Calculated properties

Calculations on Mn diffusion in bulk Rh with DFT (PBEsol) (remark: the same calculation in r2SCAN missed its lab check) yield an energy of Mn in the substitutional position above its ground-state configuration there of 0.00 eV and a relative energy of the substitutional Mn–vacancy pair on Rh sites, referenced to the most stable Mn state there of 2.03 eV.